When TiVAs in P4/nmm, tetragonal is calculated with DFT-PBEsol, the E_form is -0.82 eV per atom.

We ran hybrid DFT (HSE06) on Y3CuZnAg in I4/mmm, tetragonal and found that its E_form is -0.32 eV per atom.

When In9GaPb2 in Pmmm, orthorhombic is calculated with DFT (r2SCAN) (remark: doubtful: it includes the strain energy of another functional's geometry), the E_form is 0.02 eV per atom.

When Pd2Te2SeS in P3m1, trigonal is calculated with PET-OMAD-S (machine-learned potential) (remark: doubtful: it includes the strain energy of another functional's geometry), the E_form is -0.30 eV per atom.

We ran DFT (LDA) on Al5Ga3P4As4 in Cm, monoclinic (remark: doubtful: it includes the strain energy of another functional's geometry) and found that its E_form is -0.24 eV per atom.

We ran DFT (r2SCAN) on Cd2Zn3Hg3S6Se2 in P1, triclinic (remark: doubtful: it includes the strain energy of another functional's geometry) and found that its E_form is -0.60 eV per atom.

When Fe8Ir in I4/mmm is calculated with DFT-PBEsol, the E_form is 0.00 eV per atom.

When YAgTeS in Cmm2, orthorhombic is calculated with PET-OMat-S (machine-learned potential), the E_form is -1.11 eV per atom.

When Fe3PtNi4 in Cmmm, orthorhombic is calculated with DFT (r2SCAN), the E_form is -0.16 eV per atom.

When TaNb3O10 in Pm, monoclinic is calculated with MACE-MPA-0 (machine-learned potential), the E_form is -2.73 eV per atom.

We ran optB88-vdW on eulytite-type Bi4Ge3O12 (remark: doubtful: it includes the strain energy of another functional's geometry) and found that its E_form is -1.67 eV per atom.

We ran PET-MAD-S 1.6 (machine-learned potential) on Pd8Te in I4/mmm and found that its E_form is -0.12 eV per atom.

We ran DFT-PBEsol on Ba2MgAgAl4 in C2/m, monoclinic and found that its E_form is -0.14 eV per atom.

We ran rVV10 on Zr3PdNiCuAl3 in P-6, hexagonal (remark: doubtful: it includes the strain energy of another functional's geometry) and found that its E_form is -0.59 eV per atom.

When BaAg5Zn2 in Immm is calculated with WC (remark: doubtful: it includes the strain energy of another functional's geometry), the E_form is -0.07 eV per atom.

We ran MS-B86bl on Mg3ZnCd2Se3Te3 in Cm, monoclinic and found that its E_form is -0.82 eV per atom.

We ran TPSS on CaMg3Nb2N6 in P1, triclinic and found that its E_form is -1.08 eV per atom.

We ran DFT-PBEsol on Ta3Ge2 in P4/mbm, tetragonal and found that its E_form is -0.35 eV per atom.

When Cd4ZnSeTe4 in R3m, rhombohedral is calculated with vdW-DF3-opt2 (remark: doubtful: it includes the strain energy of another functional's geometry), the E_form is -0.40 eV per atom.

We ran r2SCAN+rVV10 on LaRhPtAl2 in P4/nmm, tetragonal (remark: doubtful: it includes the strain energy of another functional's geometry) and found that its E_form is -1.11 eV per atom.

We ran r2SCAN+rVV10 on fluorite-type PtSn2 and found that its E_form is -0.46 eV per atom.

When PdGeS2Se in C2/m, monoclinic is calculated with vdW-DF-cx, the E_form is -0.43 eV per atom.

When La2Pt2In in P4/mbm, tetragonal is calculated with hybrid DFT (HSE06) (remark: doubtful: it includes the strain energy of another functional's geometry), the E_form is -1.18 eV per atom.

When Cd3Zn4Te7 in R3m, rhombohedral is calculated with hybrid DFT (HSE06) (remark: doubtful: it includes the strain energy of another functional's geometry), the E_form is -0.59 eV per atom.

When LaPt4Ga6 in P-6m2, hexagonal is calculated with OFR2, the E_form is -0.81 eV per atom.

When Ba2AuCu in Amm2, orthorhombic is calculated with PET-OMat-S (machine-learned potential), the E_form is -0.38 eV per atom.

We ran hybrid DFT (HSE06) on CsRb2Ag3AsP in R3m, rhombohedral and found that its E_form is -0.39 eV per atom.

When MgIn4Ga4 in I4/mmm, tetragonal is calculated with DFT (LDA) (remark: doubtful: it includes the strain energy of another functional's geometry), the E_form is 0.03 eV per atom.

When RuPdO4 in Cmmm is calculated with DFT-PBEsol, the E_form is -0.85 eV per atom.

We ran DFT-PBEsol on Pd3AuIn in Cmcm and found that its E_form is -0.30 eV per atom.

We ran hybrid DFT (HSE06) on In4GaP4Sb in Imm2 (remark: doubtful: it includes the strain energy of another functional's geometry) and found that its E_form is -0.29 eV per atom.

When Ta5Rh in Cmmm, orthorhombic is calculated with r2SCAN+SOC (remark: doubtful: it includes the strain energy of another functional's geometry), the E_form is -0.21 eV per atom.